Simulation summary

| Formula | System | Functional | Remark | Ionization potential [eV] |
|---|---|---|---|---|
| MgSnSSe | 2D slab, in-plane strain: +2.25%, biaxial | HSE | doubtful | 6.20 |
| antimony selenide (Sb2Se3) | 2D slab | HSE06@PBE | - | 5.41 |
| Hf2S3Se | 2D slab | GGA-PBEsol | - | 5.93 |
| CdSnSeTe | sheet, -1% biaxial strain in its plane | r²SCAN | doubtful | 4.66 |
| zinc chloride (ZnCl2) | 2D slab, in-plane strain: +0.75%, biaxial | PBEsol+U | - | 7.88 |
| NbSe2Cl2 | 2D slab, uniaxially strained in-plane by -2%, normal to a shortest lattice vector | r²SCAN | - | 5.54 |
| aluminum monoselenide (AlSe) | 2D slab, in-plane strain: -2%, biaxial | GGA-PBEsol | - | 6.00 |
| BiSbTe3 | sheet, +1% uniaxial strain along a shortest lattice vector | HSEsol | - | 5.50 |
| antimony trisulfide (Sb2S3) | 2D slab, uniaxial strain of -0.8% parallel to the shortest primitive vector | r²SCAN | - | 5.66 |
| Hg6TeS3Se2 | 2D slab, in-plane strain: +2.4%, biaxial | HSE06@PBE | doubtful | 5.89 |
| Zr2S3Se | sheet | GGA-PBEsol | - | 6.01 |
| Pb2SeTe | sheet | r²SCAN | doubtful | 4.47 |
| PbSnSe2 | 2D slab, same cell size and shape as SnHgSe2 | HSE06@PBE | doubtful | 5.75 |
| TiHf3S8 | 2D slab, in-plane strain: +3%, biaxial | TM | - | 6.55 |
| cadmium iodide (CdI2) | 2D slab | r²SCAN | - | 6.69 |
| Sn2SeTe | 2D slab, in-plane strain: +1%, biaxial | GGA-PBEsol | - | 4.21 |
| GST124 (GeSb2Te4) | 2D slab, uniaxial Δa/a0 = +2% at fixed transverse dimensions, with a the shortest lattice vector | HSE06@PBE | doubtful | 5.25 |
| ScGeBiTe4 | 2D slab, in-plane strain: +3%, biaxial | LDA | doubtful | 5.97 |
| Hf3S4Se2 | 2D slab | HSE06@PBE | - | 6.26 |
| tin dioxide (SnO2) | 2D slab | GGA-PBEsol | - | 8.41 |
| As4S3Te3 | sheet, +3% biaxial strain in its plane | HSE06@PBE | doubtful | 6.30 |
| Ge2SeTe | 2D slab, uniaxial strain of -1.5% parallel to the shortest primitive vector | LDA | doubtful | 4.17 |
| zirconium triselenide (ZrSe3) | 2D slab, in-plane strain: +2.4%, biaxial | r²SCAN | - | 5.72 |
| PbFBr | 2D slab | HSE03 | - | 7.73 |
| SnGeBi4Se8 | 2D slab, in-plane strain: +1%, biaxial | mTASK | doubtful | 5.79 |
| vanadium(III) bromide (VBr3) | 2D slab, same cell size and shape as VCl3 | HSE | - | 7.03 |
| SnGeO4 | 2D slab | PBEsol+D3 | - | 8.39 |
| Ge2Bi2Se5 | sheet | TASK | - | 5.50 |
| indium monotelluride (InTe) | 2D slab | r²SCAN+D3(BJ) | - | 5.66 |
| bismuth oxyiodide (BiOI) | 2D slab | rSCAN | - | 6.63 |
| Ti2ZrHfSe8 | 2D slab, uniaxially strained in-plane by +0.5%, normal to a shortest lattice vector | TASK | - | 5.70 |
| tin disulfide (SnS2) | 2D slab | HSE06@PBE | - | 7.37 |